[DD-PBE0] Na3AlF6 in I4/mmm, at 5 GPa: calculated E_g^dir = 12.01 eV